First-principles data

Crystal  Symmetry  Case  Theory  Result
CeS₄Sr₂  Pbam, No. 55  -  HSE06, with r2SCAN's spin-orbit correction  computed band gap energy Eg of the photodiode material 2.17 eV
LiAu7  Fm-3m  (111) surface  r2SCAN  γ_surf 0.85 J m-2
S₄Ta₁₄Te₁₈Zn₁₉  P4̄m2, No. 115  wavelength: 555, thickness: 200  r2SCAN  lowest plasma energy Ep over electric-field directions 0.01 eV; ωp,mid/ωp,max (principal values) 1; optical reflectance for 555 nm light 28 %; LSPR quality factor −ε′/ε″ (λ = 555 nm) 0.00; L* colour parameter 60; CIELAB a* 0.00
Ca₄N₄ScY  P2/m, No. 10  -  r2SCAN  E_form -1.30 eV per atom
Al₂F₁₂MgSi  R3̄, No. 148  -  r2SCAN  E_form -3.65 eV per atom
C₂TiV  P4/mmm, No. 123  -  r2SCAN  magnetic moment per atom 0.00 μ_B/atom
HfZrO4  Pmma  -  r2SCAN  bulk elastic modulus 190 GPa
InNa₅Se₄  Pbca, No. 61  (111) surface plane  r2SCAN+rVV10  γ_surf 0.36 J m-2